Compound  Space group  System  Theory  Result
HfTi2C3  P-3m1  (10-10) surface, 10.9 Å film  DFT (PBE)  surface energy 3.96 J/m²
(001)-oriented orthorhombic MgTiN2 surface  Pnma  film 3.6 angstroms in thickness  PBE+rVV10L  ionization potential 4.70 eV
WSiC2  P63mc  (11-20) surface, 7.8 Å film  DFT-LDA  work function 4.80 eV
alpha-gallium trifluoride  -  Co_Ga center, substitution level 1/8  DFT (PBE)  net spin moment of the cell 4 μB; largest spin moment on one atom 3.123 μB
HfZrCl8  P2  -  PET-MAD-S 1.6+D3(BJ) (machine-learned potential)  energy of formation -2.16 eV per atom
Ni (nickel)  -  (0001) thin film, ca. 8 Å thick, outermost nickel exchanged for palladium  DFT-LDA  work function 5.54 eV
(11-20)-oriented rhombohedral InGaO3 surface  R3c  film 7.9 angstroms in thickness  DFT (PBE)  ionization potential 6.99 eV
(001)-oriented monoclinic NiAu surface  C2/m  film 12.9 angstroms in thickness  vdW-DF-C09  net moment 0.21 μB per atom
Cs2AgCuO2  C2/m  (010) surface, 11.8 Å film  DFT (PBE)  theoretical band gap 0.96 eV
Ni3Au2  R-3m  -  DFT (PBEsol)  density of states within about 0.2 eV of the Fermi level 1.352 states/eV per atom; spin polarisation near the Fermi level -70.94 %; largest spin moment on one atom 0.643 μB
(11-20)-oriented WC-type vanadium mononitride surface  -  film 6.8 angstroms in thickness  DFT-LDA  surface energy 4.01 J/m²
monoclinic Co3Al4  C2/m  -  MACE-MPA-0 (machine-learned potential)  volume 14.4 Å³ per atom